SCAN+rVV10 gives the Va(In)⁰ defect (6-fold site) in a sheet of In3Se4 (28-atom supercell, In-rich conditions) (remark: doubtful: it includes the strain energy of another functional's geometry) an E_form of 0.75 eV.
HSE06 hybrid DFT gives BaSrCu2O3 (space group P-1) a mean atomic volume of 20.0 Å3/atom.
r2SCAN meta-GGA predicts that the Mn(Ta)⁰ defect in Ta3Mn (space group Pm-3n) (32-atom supercell, Mn-rich conditions) has an E_form of 0.78 eV.
DFT-LDA predicts that Sr4Sn2SbP3 (space group Cm) (remark: doubtful: it includes the strain energy of another functional's geometry) has an enthalpy of formation of -0.88 eV/atom.